Computed values

crystal	case	theory	remark	E_TS relative to the separated reactants [eV]
amorphous SiO2 with 4.1 F per nm²	etch step (*O)2SiF2 + Cl(g) → (*O)SiClF2 + *O• (Cl• breaking the Si-O back bond, from the Si side; once the site has reacted with 1 HF), at a site where one Si atom starts bonded to F at 1.56, F at 1.57, O at 1.60, O at 1.60 Å, 1.45 nm² cell	ωB97M-V//r2SCAN+rVV10	r2SCAN+rVV10 missed its lab check on barriers; one patch of a glass that a learned potential made; one site of one small amorphous model; semilocal DFT tends to lower or remove radicals' barriers; the surface is metastable, as it has a lower form; without the halogen atom's spin-orbit coupling	1.22